Cl<sub>3</sub>Si in R-3, No. 148, -2.4% biaxial (0001) strain at constant perpendicular cell length / HSE12 / theoretical lowest direct band-gap energy E<sub>dir</sub> 6.953 eV
ordered Mg<sub>0.5</sub>Hg<sub>0.5</sub>GeP<sub>2</sub> in I-4, No. 82 / TM / theoretical lowest direct band-gap energy E<sub>dir</sub> 1.267 eV